When a neutral silicon antisite on the aluminum site (Si_Al) (6-fold site) in sillimanite (Al2SiO5) (32 atoms per supercell, pure elements as reference) is calculated with r2SCAN, the formation energy is 5.80 eV.

We ran PBE on a neutral silicon vacancy defect (Vac_Si) in orthorhombic Si2N2O [Cmc2_1] (30 atoms per supercell, pure elements as reference) and found that its formation energy is 12.57 eV.

We ran PBE on a neutral zinc vacancy defect (Vac_Zn) (site 1 of 2) in triclinic manganese zinc oxide (MnZnO2) [P1] (32 atoms per supercell, pure elements as reference) and found that its formation energy is 1.93 eV.

We ran PBEsol on a neutral manganese vacancy defect (Vac_Mn) in tetragonal lithium manganese arsenide (LiMnAs) [P4/nmm] (24 atoms per supercell, pure elements as reference) and found that its formation energy is 1.12 eV.

When a neutral Ge-on-Si antisite (4-fold site) in Si2CGe [P63mc] (32-atom cell, from the pure elements) is calculated with r2SCAN (remark: doubtful: it includes the strain energy of another functional's geometry), the formation energy is 0.54 eV.

We ran SevenNet-l3i5 (machine-learned potential) on a neutral nickel vacancy defect (Vac_Ni) (next to 2 Fe, 2 Mn, 4 Ni and 4 Pd) in monoclinic Mn-Fe-Pd-Ni compound MnFe2Pd3Ni6 [Pm] (24 atoms per supercell, pure elements as reference) and found that its formation energy is 0.86 eV.

We ran LDA on a neutral Ge vacancy (6-fold site) in SnGe2SeTe2 [P3m1] (24-atom cell, from the pure elements) (remark: doubtful) and found that its formation energy is 0.63 eV.

When a neutral boron vacancy defect (Vac_B) (site 2 of 4) in monoclinic AlB4P5 [Cm] (30 atoms per supercell, pure elements as reference) is calculated with PET-OMat-S (machine-learned potential), the formation energy is 2.78 eV.

We ran PET-OMat-S (machine-learned potential) on a neutral selenium vacancy defect (Vac_Se) in a sheet of gallium selenide (GaSe) (in the selenium-rich limit, using a cell of 36 atoms) and found that its formation energy is 2.64 eV.

We ran LDA on a neutral titanium vacancy defect (Vac_Ti) in rhombohedral titanium chromium carbide (TiCrC2) [R-3m] (28 atoms per supercell, pure elements as reference) (remark: doubtful: it includes the strain energy of another functional's geometry) and found that its formation energy is 6.07 eV.

When a neutral silicon vacancy defect (Vac_Si) in fluorite-type CoSi2 [Fm-3m] (in the cobalt-rich limit, using a cell of 48 atoms) is calculated with PBE (remark: doubtful), the formation energy is 1.58 eV.

We ran rev-vdW-DF2 on a neutral hydrogen interstitial (H_i) in trigonal ordered WS1.5Se0.5 [P3m1] (24 atoms per supercell, pure elements as reference) and found that its formation energy is 1.68 eV.

We ran LDA on a neutral aluminum self-interstitial (Al_i) in trigonal indium aluminum antimonide (In2AlSb3) [P3m1] (24 atoms per supercell, pure elements as reference) (remark: doubtful: it includes the strain energy of another functional's geometry) and found that its formation energy is 1.37 eV.

We ran LDA on a neutral Si vacancy in CoNi3Si8 [Pm-3m] (24-atom cell, from the pure elements) and found that its formation energy is 1.77 eV.

We ran PBE on a neutral sulfur antisite on the molybdenum site (S_Mo) in a sheet of molybdenum tungsten sulfide (MoW2S6) (36 atoms per supercell, pure elements as reference) and found that its formation energy is 6.20 eV.

We ran MACE-MPA-0 (machine-learned potential) on a neutral aluminum vacancy defect (Vac_Al) (site 4 of 4) in trigonal Al4N3P [P3m1] (32 atoms per supercell, pure elements as reference) and found that its formation energy is 3.73 eV.

We ran r2SCAN on a neutral silver vacancy defect (Vac_Ag) in scheelite-type ReAgO4 (24 atoms per supercell, pure elements as reference) and found that its formation energy is 1.89 eV.

We ran vdW-DF-C09 on a neutral germanium vacancy defect (Vac_Ge) in orthorhombic TiGeSi [Fdd2] (36 atoms per supercell, pure elements as reference) (remark: doubtful: it includes the strain energy of another functional's geometry) and found that its formation energy is 2.31 eV.

When a neutral H interstitial in wurtzite AlN [P63mc] (48-atom cell, N-rich) is calculated with PBEsol, the formation energy is 2.66 eV.

We ran PBEsol on a neutral aluminum vacancy defect (Vac_Al) (site 3 of 3) in orthorhombic Cu-Al compound CuAl5 [Cmmm] (in the aluminum-rich limit, using a cell of 36 atoms) and found that its formation energy is 0.80 eV.

We ran PBE+D3(BJ) on a neutral tellurium vacancy defect (Vac_Te) (6-fold site) in rhombohedral Sb2Te3 [R-3m] (in the tellurium-rich limit, using a cell of 35 atoms) (remark: doubtful) and found that its formation energy is 1.78 eV.

When a neutral nitrogen vacancy defect (Vac_N) (site 5 of 6) in monoclinic ordered SnGe1.5Si0.5N4 [Cm] (28 atoms per supercell, pure elements as reference) is calculated with PBEsol, the formation energy is 1.97 eV.

When a neutral W-on-Nb antisite in Nb2W3 [I4/mmm] (25-atom cell, W-rich) is calculated with PET-OMAD-S (machine-learned potential), the formation energy is -0.08 eV.

We ran PBE on a neutral cesium vacancy defect (Vac_Cs) in tetragonal Cs2SbCl6 [I4_1/amd] (36 atoms per supercell, pure elements as reference) (remark: doubtful: it includes the strain energy of another functional's geometry) and found that its formation energy is 3.85 eV.